{"formula": "ordered Rb₀.₅Na₀.₅LiTe", "sg": "P4mm", "xc": "HSE06", "calculated smallest direct gap [eV]": 2.703}
{"formula": "CuYOSe", "sg": "P4/nmm", "case": "2.5 GPa", "xc": "r2SCAN", "remark": "without LO-TO splitting", "highest zone-center phonon frequency [cm⁻¹]": 541}
{"formula": "ordered Mg₀.₅Zn₀.₅O", "sg": "I4₁/amd", "case": "under uniaxial strain of -1.6% in the [001] direction", "xc": "PBEsol", "lowest optical phonon at the zone centre (negative if imaginary) [cm⁻¹]": 157.2, "mean lattice thermal conductivity at 300 K [W/(m K)]": 16.10, "lattice thermal conductivity across the c axis at 300 K [W/(m K)]": 16.13, "lattice thermal conductivity along the c axis at 300 K [W/(m K)]": 16.03, "mean lattice thermal conductivity at 300 K with a single isotope of each element [W/(m K)]": 16.31}
{"formula": "manganese monoxide", "sg": "P6₃mc", "case": "lattice fixed to that of CdO", "xc": "r2SCAN", "largest spin moment on one atom [μB]": 4.413, "observed": "unstrained MnO (rock-salt, Fm-3m): ordered moment = 4.7 μB (for Mn)"}
{"formula": "GaZn₂AgSe₄", "sg": "I4̄2m", "xc": "PET-OMat-S+D3(BJ) (machine-learned potential)", "remark": "without LO-TO splitting", "highest zone-center phonon frequency [cm⁻¹]": 248}
{"formula": "TaCuO₃", "sg": "C2/m", "xc": "PBEsol", "formation energy [eV per atom]": -2.10}
{"formula": "IrGaS", "sg": "Pmn21", "xc": "DD-RSH-CAM", "calculated band gap [eV]": 1.01}
{"formula": "Hg3Zn2Se2Te3", "sg": "Imm2", "xc": "PBEsol", "formation energy [eV per atom]": -0.29}
{"formula": "NbZr₂HfN₄", "sg": "Pmmm", "xc": "GAM", "density of states within about 0.2 eV of the Fermi level [states/eV per atom]": 0.349}
{"formula": "V₂BiLuO₈", "sg": "I4̄m2", "xc": "vdW-DF2", "remark": "doubtful: it includes the strain energy of another functional's geometry", "energy of mixing from BiVO4 and LuVO4 in the I41/amd structure [meV/atom]": 10.79}
{"formula": "ordered YClI₁.₅Br₀.₅", "sg": "P1", "xc": "r2SCAN+rVV10", "hole mass (harmonic mean over directions) [m_e]": 1.218}
{"formula": "rock-salt HgS", "sg": "Fm-3m", "xc": "TASK", "density of states within about 0.2 eV of the Fermi level [states/eV per atom]": 0.406, "mean Fermi velocity [10⁵ m/s]": 5.231}
{"formula": "hexagonal diamond silicon", "sg": "P6₃/mmc", "case": "sheared by +4.5% between the [11̄00] and [0001] axes", "xc": "r2SCAN", "energy relative to the unstrained cell [meV/atom]": 6.790, "shear stress [GPa]": 2.395}
{"formula": "silver aluminium telluride", "sg": "I4̄2d", "case": "+1.6% biaxial strain parallel to (110), zero out-of-plane strain", "xc": "PBEsol", "lowest optical phonon at the zone centre (negative if imaginary) [cm⁻¹]": 35.41}
{"formula": "ZrCs₂Br₅I", "sg": "I4mm", "case": "+1.6% biaxial strain parallel to (100), zero out-of-plane strain", "xc": "DD-RSH-CAM", "calculated smallest direct gap [eV]": 4.855}
{"formula": "Al₂VZr", "sg": "I4/mmm", "xc": "r2SCAN", "density of states within about 0.2 eV of the Fermi level [states/eV per atom]": 0.513, "mean Fermi velocity [10⁵ m/s]": 4.404, "Drude plasma energy (mean over directions) [eV]": 4.300, "Drude plasma energy (in the basal plane) [eV]": 4.312, "Drude plasma energy (along c) [eV]": 4.276, "resistivity times mean free path, ρλ (mean over directions) [10⁻¹⁶ Ω m²]": 13.96}
{"formula": "LiNbO3-type zinc metastannate", "sg": "R3c", "case": "under uniaxial strain of +1.5% in the [0001] direction", "xc": "PBEsol", "volume [Å³ per atom]": 11.3}
{"formula": "In₆P₃As₂Sb", "sg": "P4̄m2", "xc": "r2SCAN", "remark": "doubtful: the gap is so narrow that the bands may be inverted", "hole mass (harmonic mean over directions) [m_e]": 0.070}
{"formula": "ordered RbCaP₀.₅As₀.₅", "sg": "P4mm", "xc": "r2SCAN", "volume [Å³ per atom]": 34.1}
{"formula": "molybdenum diboride", "sg": "I4₁/amd", "xc": "r2SCAN", "density of states within about 0.2 eV of the Fermi level [states/eV per atom]": 0.410, "Drude plasma energy (mean over directions) [eV]": 7.220, "Drude plasma energy (in the basal plane) [eV]": 7.966, "Drude plasma energy (along c) [eV]": 5.431, "resistivity times mean free path, ρλ (mean over directions) [10⁻¹⁶ Ω m²]": 6.465, "resistivity times mean free path, ρλ (in the basal plane) [10⁻¹⁶ Ω m²]": 5.461}
{"formula": "ordered BaHf₀.₅Zr₀.₅O₃", "sg": "Fm3̄m", "case": "(001) biaxial strain, ε = -2%", "xc": "PBEsol", "energy relative to the unstrained cell [meV/atom]": 15.18, "mean in-plane stress, positive in tension [GPa]": -8.525}
{"formula": "GaCuPd₂", "sg": "P4/mmm", "xc": "AM05", "formation energy [eV per atom]": -0.51}
{"formula": "HfZr₃CN₃", "sg": "I4mm", "xc": "r2SCAN+D3(BJ)", "formation energy [eV per atom]": -1.82}
{"formula": "TiSi3C4", "sg": "P3m1", "xc": "PET-MAD-S 1.6 (machine-learned potential)", "remark": "without LO-TO splitting", "highest zone-center phonon frequency [cm⁻¹]": 889}